Simulation summary

crystal; system; functional; remark; isotropic HFCC of ²⁹Si [MHz]; anisotropic part b of the silicon-29 hyperfine interaction (where A∥ = a + 2b) [MHz]
Si; substitutional Y, charge 0, spin 1/2, about C1 symmetry, nucleus: Si with 4 Si at 2.34 to 2.36 Å, 5.27 Å from the atom with the most spin; r2SCAN on HSE06 geometries; "sensitive to the k-mesh; the isotropic part lacks core polarization"; -25.1; -3.74
alpha-quartz SiO2; interstitial H atom, charge 0, spin 1/2, about C2 symmetry, nucleus: Si with 4 O at 1.61 Å, 3.62 Å from the atom with the most spin, mean of 2 alike; r2SCAN on HSE06 geometries; "this charge is never the stable one; the isotropic part lacks core polarization"; -3.04; -0.46
β-Si3N4; O atom occupying a N lattice site next to a C atom occupying a Si lattice site, charge 0, spin 1/2, on the N site with 3 Si at a mean 1.73 Å, about Cs symmetry, nucleus: Si with 4 N at 1.72 to 1.76 Å, 2.72 Å from the atom with the most spin, mean of 2 alike; PBEsol on HSE06 geometries; the isotropic part lacks core polarization; -39.1; -1.93
3C-SiC; silicon–carbon divacancy, 3C polytype, charge +1, spin 3/2, about C3v symmetry, nucleus: Si with 4 C at 1.88 to 1.89 Å, 4.61 Å from the atom with the most spin, mean of 6 alike; PBEsol on HSE06 geometries; "a state with opposed spins is lower; not HSE06's ground state; the isotropic part lacks core polarization"; -2.13; -0.49